First-principles data

Crystal	Functional	Remark	System pressure [GPa]
amorphous Si:H (28 at.% H, mass density 2.260 g cm⁻³)	r2SCAN+rVV10	a learned potential made the glass	5.7